Computed values

Rh₃S₈(101̄1) [R3̄, No. 148] | RPBE | H adsorption energy (RPBE): -0.35 eV | O adsorption energy (RPBE): 1.38 eV | hydrogen adsorption energy minus oxygen adsorption energy calculated with the RPBE functional: -1.72 eV
Hf₈N₅(001) [P4̄m2, No. 115] | RPBE | H adsorption energy (RPBE): -0.438 eV
tetragonal Ba₂YTaO₆ | RPBE | H adsorption energy (RPBE): 0.43 eV
IrPt(0001) [R3̄m, No. 166] | RPBE | H adsorption energy (RPBE): -0.19 eV | O adsorption energy (RPBE): 1.94 eV | hydrogen adsorption energy minus oxygen adsorption energy calculated with the RPBE functional: -2.13 eV
half-Heusler YPdBi(100) [F4̄3m, No. 216] | RPBE | H adsorption energy (RPBE): 0.25 eV
Co₂FeGa(110) [Fm3̄m, No. 225] | RPBE | H adsorption energy (RPBE): -0.63 eV | RPBE-calculated adsorption energy E_ads for CH₃: 0.57 eV | E_ads(H) − E_ads(CH₃) (RPBE): -1.20 eV
CaPdIn5 [P4/mmm], (112) surface | RPBE (remark: relaxed again to a volume 8% larger than its try's) | H adsorption energy (RPBE): 0.23 eV
hcp Sc(0001), slab: large | RPBE | H adsorption energy (RPBE): -0.97 eV
CuS₂(010) [Pnnm, No. 58] | RPBE | H adsorption energy (RPBE): 0.24 eV | RPBE-calculated adsorption energy E_ads for OH: 1.21 eV | E_ads(H) − E_ads(OH) (RPBE): -0.97 eV
CsAg(0001) [R3̄m, No. 166] | RPBE | H adsorption energy (RPBE): 0.075 eV | RPBE-calculated adsorption energy E_ads for CO: -0.21 eV | E_ads(H) − E_ads(CO) (RPBE): 0.29 eV
FeNi₇(111) [Fm3̄m, No. 225] | RPBE | H adsorption energy (RPBE): -0.45 eV | O adsorption energy (RPBE): 0.08 eV | hydrogen adsorption energy minus oxygen adsorption energy calculated with the RPBE functional: -0.53 eV
TiNiGe [Pnma], (210) surface | RPBE | H adsorption energy (RPBE): -0.72 eV | RPBE-calculated adsorption energy E_ads for CO: -1.624 eV | E_ads(H) − E_ads(CO) (RPBE): 0.91 eV
Cu₂CdGeTe₂Se₂(100) [C2, No. 5] | RPBE (remark: relaxed again to a volume 9% larger than its try's) | H adsorption energy (RPBE): 0.88 eV
Fe₅Co₄Ge(100) [C2/m, No. 12] | RPBE | H adsorption energy (RPBE): -0.39 eV | RPBE-calculated adsorption energy E_ads for CH₃: 0.51 eV | E_ads(H) − E_ads(CH₃) (RPBE): -0.89 eV
ThCr2Si2-type LaCo₂Si₂(001) | RPBE | H adsorption energy (RPBE): -0.31 eV | S adsorption energy (RPBE): -2.68 eV | hydrogen adsorption energy minus sulfur adsorption energy calculated with the RPBE functional: 2.37 eV
TiV₃C₂As₂(0001) [P3m1, No. 156] | RPBE | H adsorption energy (RPBE): -0.61 eV
Ga₂SiTe(110) [I4̄2d, No. 122] | RPBE | H adsorption energy (RPBE): -0.13 eV
SrCu₉Zn₂(210) [I4₁/amd, No. 141] | RPBE (remark: relaxed again to a volume 9% larger than its try's) | H adsorption energy (RPBE): -0.28 eV | RPBE-calculated adsorption energy E_ads for CO: -0.67 eV | E_ads(H) − E_ads(CO) (RPBE): 0.39 eV
Ba₂RuO₃(001) [Immm, No. 71] | RPBE | H adsorption energy (RPBE): 0.18 eV | RPBE-calculated adsorption energy E_ads for CH₃: 1.53 eV | E_ads(H) − E_ads(CH₃) (RPBE): -1.35 eV
SrMg5Cu2 [Immm], (103) surface | RPBE | H adsorption energy (RPBE): -0.258 eV | RPBE-calculated adsorption energy E_ads for CO: -0.60 eV | E_ads(H) − E_ads(CO) (RPBE): 0.34 eV
Ca₃Cd₃Ga₈(123) [Immm, No. 71] | RPBE (remark: relaxed again to a volume 9% larger than its try's) | H adsorption energy (RPBE): -0.046 eV | RPBE-calculated adsorption energy E_ads for CO: -0.35 eV | E_ads(H) − E_ads(CO) (RPBE): 0.30 eV
Cs2PdAg2 [R-3m], (0001) surface | RPBE | H adsorption energy (RPBE): 0.05 eV | S adsorption energy (RPBE): -1.288 eV | hydrogen adsorption energy minus sulfur adsorption energy calculated with the RPBE functional: 1.34 eV